Computed values

| compound | case | theory | remark | quadrupole coupling C_Q of ¹⁷O [MHz] |
|---|---|---|---|---|
| low-density a-InGaZnO4 (ρ = 5.53 g/cm³) | O atom (bonded to 1 Ga and 2 Zn; 3.72 Å from the defect) at an O vacancy holding one H (charge -1; as H on metal; the missing O was bonded to 3 In and 1 Ga; nearest metals Zn at 1.4 Å, In at 1.8 Å, In at 2.3 Å, Ga at 3.0 Å and Ga at 3.5 Å) | LAK on r2SCAN geometries | such values missed their lab check; a learned potential made the glass; metals trap two of the electrons, and in HSE06 such forms are almost never as stable as charge +1; includes a lasting rearrangement of the glass | 5.03 |